Calculated properties

Q: What does HSEsol give for a film with its surfaces parallel to the (001) planes of Na2TiO3 (roughly 8 Å in thickness, outermost Na sites occupied by Ag)?
A: The electron affinity is 3.18 eV.

Q: What does PBEsol give for Mg2CdZn2S5 (space group #119)?
A: The lowest optical phonon at the zone centre (negative if imaginary) is 45.66 cm⁻¹.

Task: estimate the r2SCAN result for Te at the Cd position in chalcopyrite cadmium germanium diarsenide (1 in every 8 substituted).
Answer: lattice constant a 6.016 Å, lattice constant c 11.31 Å, mean distance from the doped site to its 4 nearest neighbours 2.968 Å and change in volume per atom 1.103 %

Q: What does PBEsol give for a film with its surfaces parallel to the (11-20) planes of Zr2Zn2GaAl (roughly 8 Å in thickness, outermost Al sites occupied by Sn)?
A: The density of states within about 0.2 eV of the Fermi level is 0.566 states/eV per atom.

Task: estimate the PBEsol result for a neutral Ta-on-Nb antisite (site 2 of 5) in TaNb14Sn (space group #123) (32-atom host supercell, chemical potentials taken from the elemental phases).
Answer: formation energy 0.05 eV

Q: What does N12-SX give for a neutral vacant S site (site 9 of 9) in a sheet of HfSn4S9Se (supercell of 30 atoms) (remark: doubtful)?
A: The ionization potential is 5.91 eV.

Task: estimate the PBEsol result for MgTiZn6 (space group #123).
Answer: density of states within about 0.4 eV of the Fermi level 0.541 states/eV per atom

Q: What does r2SCAN give for vanadium at the Al position in cubic aluminium antimonide (1 in every 16 substituted)?
A: The lattice constant a is 6.181 Å, the mean distance from the doped site to its 4 nearest neighbours is 2.686 Å and the change in volume per atom is 0.223 %.

Q: What does LAK give for Sc4PdIn3 (space group #123)?
A: The density of states within about 0.4 eV of the Fermi level is 0.712 states/eV per atom.

Q: What does HSE06 give for In4Bi(001) (space group #12) (film thickness 16.5 Å) (remark: doubtful)?
A: The density of states within about 0.2 eV of the Fermi level is 0.405 states/eV per atom.

Task: estimate the HISS result for Cd at the Li position in LiLaC2N4 (space group #11) (1 in every 4 substituted).
Answer: calculated widest gap near the Fermi level 3.628 eV and calculated gap between filled and empty levels 0.000 eV

Task: estimate the LDA result for CaAuZn2(010) (space group #63) (film thickness 9.9 Å).
Answer: work function 3.05 eV

Q: What does HSE06 give for Cu3AgSb4S8 (space group Pm)?
A: The mean electron effective mass is 0.38 electron masses.

Q: What does r2SCAN give for a neutral Ga-on-Ni antisite in MnRhNiGa (space group F-43m) (32-atom cell)?
A: The density of states within about 0.4 eV of the Fermi level is 0.368 states/eV per atom, the spin polarisation near the Fermi level is -0.36 %, the net spin moment of the cell is 38.71 μB and the largest spin moment on one atom is 3.841 μB.

Q: What does HSE06 give for Ca2BiF (space group #129)?
A: The calculated band gap is 1.51 eV.

Task: estimate the LDA result for In at the Ag position in AgCu2 (space group #227) (1 in every 8 substituted).
Answer: density of states within about 0.4 eV of the Fermi level 0.327 states/eV per atom

Q: What does PBEsol give for a sheet of TaSnSSe3?
A: The density of states within about 0.4 eV of the Fermi level is 0.334 states/eV per atom.

Q: What does optB88-vdW give for lutetium oxide bromide (space group #166) (remark: doubtful: the cell isn't fully relaxed)?
A: The calculated band gap is 3.71 eV.

Q: What does r2SCAN+D3(BJ)-ATM give for In substituting for V in alpha-TeVO4 (space group P21/c) (1 in 8)?
A: The net spin moment of the cell is 6 μB and the largest spin moment on one atom is 0.806 μB.

Q: What does PBEsol give for a neutral vacant Nb site in Nb3Sb (space group #223) (antimony-rich, 32 atoms/cell)?
A: The formation energy is 2.20 eV.

Task: estimate the PBEsol result for a film with its surfaces parallel to the (001) planes of nickel monosilicide (roughly 11 Å in thickness, outermost Ni sites occupied by Hf).
Answer: mean distance to the nearest neighbour 2.324 Å, height between the outermost atoms 10.66 Å and distance from a replaced site to the nearest atom of the rest of the film 2.684 Å

Task: estimate the r2SCAN result for Au at the Pt position in MgAgAs-type LuPtSb (1 in every 8 substituted).
Answer: lattice constant a 6.520 Å, mean distance from the doped site to its 8 nearest neighbours 2.866 Å and change in volume per atom 1.272 %

Q: What does AK13 give for ilmenite-type ZnSiO3 (space group R-3)?
A: The calculated widest gap near the Fermi level is 5.057 eV and the calculated gap between filled and empty levels is 5.057 eV.

Task: estimate the r2SCAN result for a neutral interstitial B atom in Ag6Zn6Sn (space group #12) (26-atom host supercell, chemical potentials taken from the elemental phases).
Answer: formation energy 2.02 eV

Task: estimate the PET-OMat-S (machine-learned potential) result for Zr5Te4(101) (space group #87) (film thickness 10.8 Å).
Answer: surface energy 1.10 J/m²

Q: What does r2SCAN give for Ca2PtAu(110) (space group #123) (film thickness 9.9 Å)?
A: The work function is 2.84 eV.

Q: What does r2SCAN+rVV10 give for the (110) surface of In2AlP3 (space group Cmc21) (11.9 Å film)?
A: The surface energy is 0.83 J/m².

Q: What does r2SCAN give for LaAg (space group Pnma)?
A: The formation energy is -0.28 eV per atom.

Task: estimate the LDA result for a neutral interstitial O atom in Ag14SnGe (space group #38) (supercell of 32 atoms).
Answer: density of states within about 0.4 eV of the Fermi level 0.292 states/eV per atom

Task: estimate the PBEsol result for a neutral vacant Cu site in Pd5Au2Cu (space group #55) (supercell of 32 atoms).
Answer: density of states within about 0.4 eV of the Fermi level 1.151 states/eV per atom

Task: estimate the r2SCAN result for Sb at the S position (next to 3 Cd and 1 Mg) in Mg2Cd3HgS6 (space group #8) (1 in every 18 substituted).
Answer: net spin moment of the cell 1 μB and largest spin moment on one atom 0.307 μB

Q: What does PBEsol give for a neutral Ba-on-Pd antisite in BaPdP (space group P-6m2) (24-atom cell) (remark: doubtful)?
A: The density of states within about 0.4 eV of the Fermi level is 0.379 states/eV per atom.